Computed values

| Compound | Case | Functional | Remark | Transition-state energy relative to the separated reactants [eV] | Transition-state energy relative to the adsorbed state [eV] |
|---|---|---|---|---|---|
| amorphous SiO2 surface with an OH density of 4.1 nm⁻² | reaction O-[C4H12NSi]* + HfCp(NMe2)3 → O-Hf(C5H5)(NMe2)2* + [C4H12NSi]NMe2 (HfCp(NMe2)3 = (cyclopentadienyl)tris(dimethylamido)hafnium) at a full inhibitor layer of bis(dimethylamino)dimethylsilane (bound by SiMe2(NMe2)2 + H* → SiC4H12N* + C2H7N; 2.1 per nm²), slab cell with a surface area of 1.45 nm² | r2SCAN+rVV10 | not checked against measurements; an unconfirmed saddle; one patch of a glass that a learned potential made; the slab has a lower form | 1.56 | 2.35 |